Computed values

La₃MoO₁₈Si₆ [P3, No. 143] by r²SCAN => cell volume per atom 13.9 Å3/atom